| compound | space group | theory | remark | total energy with respect to the P4/nmm structure [meV/atom] |
|---|---|---|---|---|
| CsCl-type ruthenium monosilicide | Pm3̄m | rSCAN | doubtful: it includes the strain energy of another functional's geometry | -153.9 |